Simulation summary

According to BEEF-vdW on rev-vdW-DF2 geometries, an ordered monolayer of the carboxylic acid C7H5F9O2 (R-COOH → RCOO* + H*, R = 1H,1H,2H,2H-perfluorohexyl, H* on a surface anion) on bare monoclinic WO3(001) (3.69 molecules per nm², 2 per cell) (remark: this kind of calculation missed its lab check; such changes were mostly too negative; protons moved, so the layer isn't quite the equation's product) has a vacuum level shift ΔE_vac on coating, excluding band bending of -0.62 eV.
At the binary-encounter-Bethe (BEB) theory on G0W0 levels//ωB97X-D3(BJ) level, gaseous Hf(EtCp) (name: (ethylcyclopentadienyl)hafnium) (remark: not checked against measurements) shows a total electron ionization cross section at 8 eV of 1.87 Å², a total electron ionization cross section at 10 eV of 3.73 Å², a total electron ionization cross section at 12 eV of 5.59 Å², a total electron ionization cross section at 15 eV of 8.54 Å², a total electron ionization cross section at 20 eV of 13.5 Å² and a total electron ionization cross section at 30 eV of 20.0 Å².
At the r2SCAN level, interstitial Bi in amorphous W₆₄B₂₀N₁₆ (starting positions at the largest voids, after relaxation, mean over sites) (remark: this method missed its lab check; a learned potential made the glass; single hops understate the barrier to diffusion) shows a migration barrier of the lowest-energy single hop, relative to its starting site of 3.95 eV and a dissolution energy at the saddle point of the lowest-barrier hop, relative to bulk Bi of 6.98 eV.
According to HSE06 on r2SCAN geometries, an O atom (bonded to 2 In and 1 Ga; 3.98 Å from the defect) at an O vacancy (charge 0; the missing O was bonded to 2 In and 2 Zn; nearest metals Zn at 1.8 Å, In at 1.9 Å, Zn at 2.1 Å, In at 2.4 Å and Ga at 3.4 Å) in amorphous In-Ga-Zn oxide (In:Ga:Zn = 4:2:3) (remark: such values missed their lab check; a learned potential made the glass) has a NQCC C_Q for ¹⁷O of 5.17 MHz.
At the RPBE//r2SCAN+rVV10 level, the reaction O-AlMeCl* + H → O-AlCl(CH2)* + H2 (hydrogen abstraction by a radical; following O-H* + AlMe2Cl → O-AlMeCl* + CH4; the grafted Al is bonded to one O and one OH of the surface) on α-cristobalite SiO2(101) with 4.9 single silanols per nm² (1.63 nm² cell) (remark: not checked against measurements) shows a reaction barrier with respect to the adsorbed initial state of 0.16 eV, a transition state energy ETS referenced to the non-interacting reactants of 0.20 eV, a ΔE‡_rev (adsorbed products → TS) of 0.36 eV and a largest energy rise from any state to any later state along the reaction coordinate, including product desorption of 0.20 eV.
At the RPBE//r2SCAN+rVV10 level, AlN (10-10) surface, bare before adsorption, with 13.0 × 10¹⁴ Cl atoms/cm² adsorbed (simulation cell with a 0.93 nm² cross-section parallel to the surface) (remark: a rebuilt layer, which a real surface needn't reach) shows a shift of the vacuum level from the unmodified surface, relative to the potential deep in the slab of 2.43 eV.
According to PBEsol ΔSCF on r2SCAN+rVV10 geometries, an O atom (in CH3O; bonded to C, and to Ga of the surface; accepting an H bond from O) of the adsorbed product of the step OH* + MeOH → OMe* + H2O on hydroxylated β-Ga₂O₃(010) surface with 5.8 terminal and 5.8 bridging OH groups per nm² (surface concentration Γ = 0.73 nm⁻²) (remark: not checked against measurements; the product may have lower forms) has an O 1s CLS (ref. O bonded to H and C in MeOH gas) of -2.89 eV.
According to binary-encounter-Bethe (BEB) theory on G0W0 levels//ωB97X-D3(BJ), gaseous SnCl2I2 (name: dichlorodiiodotin) (remark: not checked against measurements) has a peak position of the electron-impact ionization cross section of 59 eV.
At the PBEsol ΔSCF on r2SCAN+rVV10 geometries level, an O atom (in C4CrO4; bonded to C; one of 3 alike) of reacted Cr(CO)6 (split into C4CrO4 (on Ir), CO2 (with O from the slab, with no bond to the surface) and CO (on Ir)) on Ir(111), with a quarter layer of O in fcc hollows (2×2) (coverage 0.98 per nm²) (remark: not checked against measurements; other products may be lower) shows a BE(O 1s) + Φ(adsorbate-free surface) − BE(O 1s, O bonded to C in Cr(CO)₆ gas) of -2.11 eV.
According to r2SCAN-D4//ωB97X-D3(BJ), the gas-phase addition MoO2Br2 + SiH3N(CH3)2 → MoO(N(CH3)2)(SiH3O)Br2 (remark: not checked against measurements) has an enthalpic barrier at 298 K from infinitely separated reactants along the singlet reaction path of 8.2 kJ mol⁻¹.
According to RPBE, Ru substituting for Si at the (113) twin boundary in C54 TiSi2 (1.4 solute atoms per nm², with a the shortest axis and c the longest) (remark: not checked against measurements) has a minimum E_seg with respect to an equivalent bulk TiSi₂ site (negative if bound) of -2.25 eV.
According to r2SCAN+rVV10, HCl/anatase-TiO₂(101) (coverage 7.8 nm⁻², clean starting surface) (simulation cell with a 1.16 nm² cross-section parallel to the surface) (remark: a rebuilt layer, which a real surface needn't reach; from a provisional projection) has a mean Cl-Ti ICOHP for added Cl bonded to 1 Ti of -4.22 eV and a mean chlorine–titanium bond order (ICOBI) for added chlorine bound to 1 Ti of 0.86.
At the RPBE level, the Sb atom at the Σ3 twist boundary on the (110) plane of bcc Mo (solute concentration at the boundary of 1 atom/0.84 nm²) (remark: the same calculation in r2SCAN missed its lab check) shows an energy change on moving the solute from a substitutional site in bulk Mo to the most stable segregation site of -0.20 eV.
According to r2SCAN, a free-standing wire, 1.94 nm across and running along [110], of CoSi₂ (Fm-3m, no. 225) (89 atoms/cell, cell formula Co₃₀Si₅₉) (remark: not checked against measurements) has a per-atom excess energy E_exc vs. bulk (0 K, extra atoms vs. Co metal) of 0.329 eV atom⁻¹ and a surface energy per nominal area at 0 K (excess atoms referenced to Co metal) of 2.05 J/m2.
At the r2SCAN+rVV10 level, a polar orthorhombic Hf₀.₅Zr₀.₅O₂(111) thin film (space group Pca2_1) with iridium (111) top and bottom electrodes shorted together (6 cation planes thick, ordered alloy, fcc Ir strained to fit the film, abrupt single-domain model, polarization counted from cubic fluorite, with 1/2 O removed for each outermost cation at its top interface, polarized toward the top interface, planes counted from the interface that the polarization points away from) (remark: not checked against measurements) shows a local cation–anion polar displacement normal to the interface at cation plane 1 of 0.12 angstrom, a local cation–anion polar displacement normal to the interface at cation plane 2 of 0.17 angstrom, a local cation–anion polar displacement normal to the interface at cation plane 3 of 0.16 angstrom, a local cation–anion polar displacement normal to the interface at cation plane 4 of 0.16 angstrom and a local cation–anion polar displacement normal to the interface at cation plane 5 of 0.17 angstrom.
According to LDA on r2SCAN+rVV10 geometries, R3c-LiNbO₃, 180° wall on (11-20) (Y-type domain wall, biaxial strain of -1% (⊥ c)) (remark: not checked against measurements) has a domain wall energy of 130.8 mJ/m² and a DW migration barrier (whole wall, one step) of 41.4 mJ/m².